Calculated properties

monoclinic ordered HgS0.5Se0.5 (#8) / DFT-PBEsol / average Hg-site bond length (4 nearest neighbors): 2.607 Å